First-principles data

| Compound | Space group | System | Method | Formation energy from the elements [eV/atom] |
|---|---|---|---|---|
| Ga₃Al₅O₁₂ | C2/m | - | r²SCAN | -2.83 |
| Li₂Co₅O₁₀ | C2/m | - | r²SCAN | -1.40 |
| LaAc2GaN3 | R-3m | - | r²SCAN | -1.23 |
| Sr₂NF | R3̄m | - | r2SCAN+rVV10 | -2.13 |
| AuIn₂₆As₂₆I | R3m | - | HSEsol | -0.31 |
| Ca₄Pd₁₆Al₄B | P4/mmm | NSP calculation | r²SCAN | -0.79 |
| ScCoPtGa | F4̄3m | - | r²SCAN | -0.78 |
| Na₇TlCl₈ | P4/mmm | - | r2SCAN+rVV10 | -1.98 |
| La₂OTe₂ | Pnma | - | r²SCAN | -2.53 |
| BaAlTaO5 | Cmce | - | r²SCAN | -3.26 |
| Gd₃NbO₇ | Cmcm | - | r²SCAN | -3.56 |
| S₄O₁₁ | P1 | - | r²SCAN | -1.07 |
| NaTa2N3 | R3m | - | r²SCAN | -1.07 |
| LaBi₂O₃N | P2₁/m | - | r2SCAN+rVV10 | -1.64 |
| Co₃Al₄ | R3̄m | - | r²SCAN | -0.40 |
| Ga16Al15Si2As31 | R3m | - | r2SCANh | -0.52 |